Computed values

SrCa3Mg8 in R3m | r2SCAN | states at the Fermi level per eV per atom of its element (Sr 4d) 1.15 | states at the Fermi level per eV per atom of its element (Ca 3d) 0.81
LaCoZnGa2 in P4/mmm | r2SCAN | states at the Fermi level per eV per atom of its element (La 5d) 0.24 | states at the Fermi level per eV per atom of its element (La 4f) 0.029 | states at the Fermi level per eV per atom of its element (Co 3d) 0.23 | states at the Fermi level per eV per atom of its element (Zn 3d) 0.004 | states at the Fermi level per eV per atom of its element (Ga 4s) 0.002 | states at the Fermi level per eV per atom of its element (Ga 4p) 0.12